Calculated properties

crystal	space group	method	G-modulus [GPa]	modulus of elasticity [GPa]
LiSrCaMg2ScN4	P2_1/m	r²SCAN	66	163